NbBaS3 (Pm-3m, cubic) / r2SCAN / plasma frequency 4.06 eV / rms Fermi velocity 7.21 ×10⁵ m/s / resistivity times mean free path 21.6 ×10⁻¹⁶ Ω m² / spin polarisation of current 4 %
Ga7Cu5Ca (Imm2, orthorhombic) / r2SCAN / plasma frequency 5.33 eV / rms Fermi velocity 7.91 ×10⁵ m/s / resistivity times mean free path 14.6 ×10⁻¹⁶ Ω m² / lowest plasma frequency 5.19 eV / highest plasma frequency 5.53 eV / resistivity times mean free path along best axis 13.5 ×10⁻¹⁶ Ω m²
In2Ag4Ca (R-3m, rhombohedral) / r2SCAN / plasma frequency 5.68 eV / rms Fermi velocity 8.89 ×10⁵ m/s / resistivity times mean free path 14.2 ×10⁻¹⁶ Ω m² / lowest plasma frequency 4.75 eV / highest plasma frequency 6.10 eV / resistivity times mean free path along best axis 13.1 ×10⁻¹⁶ Ω m²
Co15Mn2La2 (R-3m, rhombohedral) / r2SCAN / plasma frequency 3.00 eV / rms Fermi velocity 3.02 ×10⁵ m/s / resistivity times mean free path 21.8 ×10⁻¹⁶ Ω m² / lowest plasma frequency 2.91 eV / highest plasma frequency 3.05 eV / resistivity times mean free path along best axis 21.5 ×10⁻¹⁶ Ω m²
GaRh4Y2Si3 (P-4m2, tetragonal) / r2SCAN / plasma frequency 4.07 eV / rms Fermi velocity 4.29 ×10⁵ m/s / resistivity times mean free path 14.0 ×10⁻¹⁶ Ω m² / lowest plasma frequency 2.52 eV / highest plasma frequency 4.65 eV / resistivity times mean free path along best axis 10.9 ×10⁻¹⁶ Ω m²
NbMgB4 (Immm, orthorhombic) / r2SCAN / plasma frequency 5.30 eV / rms Fermi velocity 7.34 ×10⁵ m/s / resistivity times mean free path 13.3 ×10⁻¹⁶ Ω m² / lowest plasma frequency 3.98 eV / highest plasma frequency 6.13 eV / resistivity times mean free path along best axis 10.1 ×10⁻¹⁶ Ω m²
Au3Ca (P63/mmc, hexagonal) / r2SCAN / plasma frequency 6.07 eV / rms Fermi velocity 9.27 ×10⁵ m/s / resistivity times mean free path 13.2 ×10⁻¹⁶ Ω m² / lowest plasma frequency 6.04 eV / highest plasma frequency 6.12 eV / resistivity times mean free path along best axis 13.0 ×10⁻¹⁶ Ω m²
Al5Mg2Y (I4/mmm, tetragonal) / r2SCAN / plasma frequency 5.53 eV / rms Fermi velocity 7.79 ×10⁵ m/s / resistivity times mean free path 13.7 ×10⁻¹⁶ Ω m² / lowest plasma frequency 5.41 eV / highest plasma frequency 5.76 eV / resistivity times mean free path along best axis 12.4 ×10⁻¹⁶ Ω m²
Al8Ag (I4/mmm, tetragonal) / r2SCAN / plasma frequency 8.81 eV / rms Fermi velocity 12.2 ×10⁵ m/s / resistivity times mean free path 8.20 ×10⁻¹⁶ Ω m² / lowest plasma frequency 8.47 eV / highest plasma frequency 9.46 eV / resistivity times mean free path along best axis 7.20 ×10⁻¹⁶ Ω m²
Ag5S2F2 (C2/m, monoclinic) / r2SCAN / plasma frequency 2.21 eV / rms Fermi velocity 4.32 ×10⁵ m/s / resistivity times mean free path 46.4 ×10⁻¹⁶ Ω m² / lowest plasma frequency 1.08 eV / highest plasma frequency 3.22 eV / resistivity times mean free path along best axis 22.8 ×10⁻¹⁶ Ω m²
Zn2AuAg6 (C2/m, monoclinic) / r2SCAN / plasma frequency 7.52 eV / rms Fermi velocity 11.8 ×10⁵ m/s / resistivity times mean free path 10.7 ×10⁻¹⁶ Ω m² / lowest plasma frequency 7.00 eV / highest plasma frequency 8.00 eV / resistivity times mean free path along best axis 9.03 ×10⁻¹⁶ Ω m²
SnAu3La2 (Pmm2, orthorhombic) / r2SCAN / plasma frequency 3.38 eV / rms Fermi velocity 4.40 ×10⁵ m/s / resistivity times mean free path 21.2 ×10⁻¹⁶ Ω m² / lowest plasma frequency 2.54 eV / highest plasma frequency 4.16 eV / resistivity times mean free path along best axis 14.8 ×10⁻¹⁶ Ω m²
Al2PdNi3Ti2 (P-4m2, tetragonal) / r2SCAN / plasma frequency 4.00 eV / rms Fermi velocity 3.14 ×10⁵ m/s / resistivity times mean free path 10.3 ×10⁻¹⁶ Ω m² / lowest plasma frequency 3.98 eV / highest plasma frequency 4.04 eV / resistivity times mean free path along best axis 10.2 ×10⁻¹⁶ Ω m²
InAu4PdSr (I-4m2, tetragonal) / r2SCAN / plasma frequency 4.21 eV / rms Fermi velocity 5.59 ×10⁵ m/s / resistivity times mean free path 17.4 ×10⁻¹⁶ Ω m² / lowest plasma frequency 3.65 eV / highest plasma frequency 4.46 eV / resistivity times mean free path along best axis 16.1 ×10⁻¹⁶ Ω m²
LaIrPdSi2 (I-4m2) / r2SCAN / plasma frequency 3.59 eV / rms Fermi velocity 3.51 ×10⁵ m/s / resistivity times mean free path 15.1 ×10⁻¹⁶ Ω m² / lowest plasma frequency 3.45 eV / highest plasma frequency 3.65 eV / resistivity times mean free path along best axis 14.4 ×10⁻¹⁶ Ω m²
FeScBC (P4/nmm, tetragonal) / r2SCAN / plasma frequency 3.67 eV / rms Fermi velocity 4.30 ×10⁵ m/s / resistivity times mean free path 16.6 ×10⁻¹⁶ Ω m² / lowest plasma frequency 3.51 eV / highest plasma frequency 3.75 eV / resistivity times mean free path along best axis 15.2 ×10⁻¹⁶ Ω m²